compound; case; functional; length of the newly formed Mn-O bond in the product [angstrom]
α-cristobalite SiO2(101) with 4.9 Q3 silanols (single Si-OH) per nm²; "reaction O-Mn(iPr-amd)* + HCOOH → O-Mn(O2CH)* + HiPr-amd (co-reactant's ligand exchange; following O-H* + Mn(iPr-amd)2 → O-Mn(iPr-amd)* + HiPr-amd; the grafted Mn is bonded to one O and one OH of the surface; iPr-amd = N,N'-diisopropylacetamidinato), lateral cell area of 1.63 nm²"; r2SCAN+rVV10; 2.18